Calculated properties

1. trigonal NaPdO6Br (P312): r²SCAN E_f -0.3 eV/atom
2. NiCoS2 (P-4m2): SOGGA (remark: not the ground state) total magnetic moment per atom 0.3 μB/atom
3. ilmenite-type MnNiO3 (R-3), -3% biaxial strain in the (0001) plane: r²SCAN (remark: without LO-TO splitting) ω_max(Γ) 695 1/cm
4. orthorhombic SrZn2Al2 (Fmmm): r²SCAN calculated band gap 0.0 eV
5. tetragonal HfZr2Cu (P4/mmm): r2SCAN+SOC near-Fermi-level density of states (DOS, window half-width ≈ 0.4 eV) 0.847 states/eV per atom
6. cubic Sr2AuCu (Fm-3m): AM05 cell volume per atom 26 Å^3/atom
7. L12 Pt3Sn: optB88-vdW (remark: without LO-TO splitting) ω_max(Γ) 162 1/cm
8. Mg2Cd4S3Se3 (P3m1), at 3 GPa: r²SCAN relative volume change -4.803 %
9. NaMg2AlS4 (I-42m), +2.4% biaxial strain in the (100) plane, other dimensions held: r2SCAN+D3(BJ) total (electronic + ionic) dielectric constant 7
10. Sc2ZrZn (P4/mmm): GGA-PBEsol K0 78 GPa
11. CoSbS (Pmn21), on the lattice of CoAsS: r²SCAN (remark: without LO-TO splitting) ω_max(Γ) 451 1/cm
12. rhombohedral Ca2HgZnTe4 (R3m): HSE06 calculated smallest valence-to-conduction band gap at the same k-point 1.301 eV, hole eff. mass (directional harmonic avg.) 0.270 m_e
13. cubic SiN2 (Pa-3), +2.4% biaxial strain in the (001) plane, other dimensions held: GGA-PBEsol (remark: without LO-TO splitting) ω_max(Γ) 978 1/cm
14. rhombohedral RbCeS2 (R-3m), +2.4% uniaxial strain along [1-100]: r²SCAN frequency of the lowest Γ-point optical mode (negative values denote imaginary frequencies) 68.49 1/cm
15. tetragonal ZrPd3 (I4/mmm): LDA near-Fermi-level density of states (DOS, window half-width ≈ 0.2 eV) 0.388 states/eV per atom, ⟨vF⟩ 4.805 10⁵ m/s
16. rhombohedral Na2SiSeO6 (R3), +0.75% biaxial strain in the (11-20) plane: G0W0+BSE lowest direct exciton binding energy 1.564 eV, lowest optically allowed excitonic transition energy 5.223 eV, refractive index at 589 nm including excitonic effects 1.801